r2SCAN-D4//ωB97X-D3(BJ) gives the protonolysis reaction RhCl(CO)₂ + CH₃CH(CH₃)OH → Rh(CH₃CH(CH₃)O)(CO)₂ + HCl in the gas phase (remark: the same calculation in ωB97M-V missed its lab check on transition metals' reaction enthalpies) a reaction enthalpy ΔHr (298 K) of 36.5 kJ mol⁻¹. ωB97M(2)//PBE0-D3(BJ) predicts that the gas-phase reaction Rh(hfac)(C2H4)2 + H2 → RhH(C2H4)2 + Hhfac (hfac: hexafluoroacetylacetonato) (remark: not checked against measurements) has a ΔrH(298 K) of 169.7 kJ mol⁻¹. ωB97M(2)//PBE0-D3(BJ) gives the gas-phase reaction CF3C(O)CCOH → CF3C(O)CCO + H (remark: not checked against measurements) a heat of reaction, ΔH, at 298 K of 298.1 kJ mol⁻¹. PW6B95-D3(BJ)//ωB97X-D3(BJ) gives the homogeneous gas reaction in which TaI₅ and AlCl₃ swap ligands to yield TaClI₄ and AlCl₂I (remark: not checked against measurements) a reaction enthalpy ΔHr (298 K) of -0.4 kJ mol⁻¹. PBE0-D3(BJ) gives the gas-phase reaction Si(NMe2)3(O2CH) → SiH(NMe2)3 + CO2 (remark: not checked against measurements) a ΔrH(298 K) of 90.4 kJ mol⁻¹ and a reaction entropy ΔSr (298 K, 1 bar) of 144 J/(mol K). r2SCAN-D4//PBE0-D3(BJ) gives the gas-phase reaction Al(C2H5)2(MeCp) → Al(C2H5)(MeCp) + C2H5 (remark: not checked against measurements) a heat of reaction, ΔH, at 298 K of 267.9 kJ mol⁻¹. PBE0-D3(BJ)//ωB97X-D3(BJ) gives the gas-phase ligand exchange PtCl2(CO)2 + SiH2Cl2 → PtHCl(CO)2 + SiHCl3 (remark: not checked against measurements) a reaction enthalpy ΔHr (298 K) of -69.2 kJ mol⁻¹. PBE0-D3(BJ) gives the gas-phase reaction CH3CH2NHCH3 → CH3NHCH2 + CH3 a heat of reaction, ΔH, at 298 K of 331.3 kJ mol⁻¹ and a reaction entropy ΔS at T = 298 K and p = 1 bar of 170 J/(mol K). r2SCAN-D4//PBE0-D3(BJ) gives the gas-phase reaction Bi(OMe)3 + H2O → Bi(OH)(OMe)2 + MeOH (remark: not checked against measurements) a ΔrH(298 K) of 1.1 kJ mol⁻¹. r2SCAN-D4//PBE0-D3(BJ) predicts that the gas-phase reaction cyclo[CH2CH2CH2CH2CHCH] → chd + H2 (chd: 1,3-cyclohexadiene) (remark: not checked against measurements) has a heat of reaction, ΔH, at 298 K of 113.7 kJ mol⁻¹. rev-vdW-DF2//PBE0-D3(BJ) predicts that the gas-phase reaction Al(CH3)ClI → AlClI + CH3 (remark: not checked against measurements) has a heat of reaction, ΔH, at 298 K of 320.4 kJ mol⁻¹. ωB97M(2)//PBE0-D3(BJ) gives the gas-phase reaction HfF4 + H2O → HfF3(OH) + HF (remark: not checked against measurements) a ΔrH(298 K) of 38.9 kJ mol⁻¹. ωB97M-V//PBE0-D3(BJ) gives the gas-phase reaction S(OEt)2 → SH(OEt) + MeCHO (remark: not checked against measurements) a ΔrH(298 K) of 17.6 kJ mol⁻¹, a reaction free energy at 298 K and 1 bar of -37 kJ mol⁻¹, a reaction free energy at 500 K and 1 bar of -77 kJ mol⁻¹ and a reaction free energy at 700 K and 1 bar of -116 kJ mol⁻¹. ωB97M-V//ωB97X-D3(BJ) gives the gas-phase reaction CoCp(CO) + Si(OH)(CH3)(OSiH3)2 → CoH(OSi(CH3)(OSiH3)2)Cp(CO) (second reactant: a molecular model of a silanol beside a methyl; surface modeled: a low-k organosilicate) (remark: not checked against measurements) a reaction enthalpy ΔHr (298 K) of 10.9 kJ mol⁻¹, a Gibbs free energy of the products relative to the reactants at 100 °C and 1 bar of 95.5 kJ mol⁻¹, a Gibbs free energy of the products relative to the reactants at 200 °C and 1 bar of 118.8 kJ mol⁻¹, a Gibbs free energy of the products relative to the reactants at 300 °C and 1 bar of 142.1 kJ mol⁻¹ and a Gibbs free energy of the products relative to the reactants at 400 °C and 1 bar of 165.3 kJ mol⁻¹. r2SCAN-D4//PBE0-D3(BJ) predicts that the gas-phase reaction AlEt3 + H2S → AlEt2(SH) + C2H6 (remark: not checked against measurements) has a ΔrH(298 K) of -137.4 kJ mol⁻¹. PBE0-D3(BJ)//ωB97X-D3(BJ) predicts that the gas-phase abstraction SiH3Cl + H → SiH3 + HCl has a reaction enthalpy ΔHr (298 K) of 24.1 kJ mol⁻¹. ωB97M-V//PBE0-D3(BJ) predicts that the gas-phase reaction Zr(iPr)(NMe2)3 → ZrH(NMe2)3 + propene (remark: not checked against measurements) has a ΔrH(298 K) of 95.1 kJ mol⁻¹, a reaction free energy at 298 K and 1 bar of 46 kJ mol⁻¹, a reaction free energy at 500 K and 1 bar of 11 kJ mol⁻¹ and a reaction free energy at 700 K and 1 bar of -24 kJ mol⁻¹. ωB97M-V//PBE0-D3(BJ) gives the gas-phase reaction MoHCp(CO)3 → MoCp(CO)3 + H (remark: not checked against measurements) a heat of reaction, ΔH, at 298 K of 281.1 kJ mol⁻¹. PBE0-D3(BJ)//ωB97X-D3(BJ) predicts that the oxidative addition reaction Co(CO)₃ + HCl → CoHCl(CO)₃ in the gas phase (remark: the same calculation in ωB97M-V missed its lab check on transition metals' reaction enthalpies; the path may end in a higher isomer of the product) has a reaction enthalpy ΔHr (298 K) of -53.2 kJ mol⁻¹. ωB97M-V//ωB97X-D3(BJ) gives the gas-phase reaction CoCp(CO) + Si(OH)2(OSiH3)2 → CoH(OSi(OH)(OSiH3)2)Cp(CO) (second reactant: a molecular model of a geminal silanol; surface modeled: silica) (remark: not checked against measurements) a reaction enthalpy ΔHr (298 K) of 7.5 kJ mol⁻¹, a Gibbs free energy of the products relative to the reactants at 100 °C and 1 bar of 92.0 kJ mol⁻¹, a Gibbs free energy of the products relative to the reactants at 200 °C and 1 bar of 115.3 kJ mol⁻¹, a Gibbs free energy of the products relative to the reactants at 300 °C and 1 bar of 138.5 kJ mol⁻¹ and a Gibbs free energy of the products relative to the reactants at 400 °C and 1 bar of 161.7 kJ mol⁻¹. ωB97M-V//PBE0-D3(BJ) gives the gas-phase reaction Al(CH3CH(CH2)CH3)2(Me-amd) → Al(CH3CH(CH2)CH3)(Me-amd)(CH3) + CH3CHCH2 (Me-amd: N,N'-dimethylacetamidinate) (remark: this method missed its lab check) a heat of reaction, ΔH, at 298 K of 80.5 kJ mol⁻¹. ωB97M-V//PBE0-D3(BJ) gives the gas-phase reaction BiH2(NHtBu) → BiH + tBuNH2 (remark: not checked against measurements; spin-orbit coupling is treated only roughly) a ΔrH(298 K) of -27.4 kJ mol⁻¹, a reaction free energy at 298 K and 1 bar of -69 kJ mol⁻¹, a reaction free energy at 500 K and 1 bar of -97 kJ mol⁻¹ and a reaction free energy at 700 K and 1 bar of -124 kJ mol⁻¹. ωB97M-V//ωB97X-D3(BJ) gives the homogeneous gas reaction in which RuF₅ and Al(CH₃)₃ swap ligands to yield Ru(CH₃)F₄ and Al(CH₃)₂F (remark: not checked against measurements) a reaction enthalpy ΔHr (298 K) of -300.5 kJ mol⁻¹, a Gibbs free energy of the products relative to the reactants at 100 °C and 1 bar of -305.0 kJ mol⁻¹, a Gibbs free energy of the products relative to the reactants at 200 °C and 1 bar of -306.1 kJ mol⁻¹, a Gibbs free energy of the products relative to the reactants at 300 °C and 1 bar of -307.2 kJ mol⁻¹ and a Gibbs free energy of the products relative to the reactants at 400 °C and 1 bar of -308.2 kJ mol⁻¹. ωB97M(2)//PBE0-D3(BJ) predicts that the gas-phase reaction SbH2Br → SbH + HBr (remark: not checked against measurements) has a ΔrH(298 K) of 164.6 kJ mol⁻¹.